| Crystal | Case | Method | Remark | ¹⁷O QCC (C_Q) [MHz] | Asymmetry parameter of the nuclear quadrupole interaction |
|---|---|---|---|---|---|
| amorphous InGaZnO<sub>4</sub> quenched at 3 K/ps | O atom (bonded to 3 Ga and 1 Zn; 3.00 Å from the defect) at an O vacancy holding two H (charge 0; as two H on metals; the missing O was bonded to 2 In and 1 Ga; nearest metals Ga at 1.9 Å, In at 2.0 Å, In at 2.5 Å, Zn at 3.1 Å and Ga at 3.4 Å) | r2SCAN | such values missed their lab check; a learned potential made the glass | 2.97 | 0.83 |